First-principles data

formula  symmetry  functional  average volume per atom [Å3/atom]
SnSbSe2Cl  R3m, #160  r2SCAN+rVV10  28